DFT results

Calculations on P63/mmc GaS(0001) on a R-3m GaGeTe(0001) substrate with r2SCAN+rVV10 yield a work of separation of 0.203 J/m², a shortest distance across of 3.77 Å and an interface dipole of -0.00944 eV.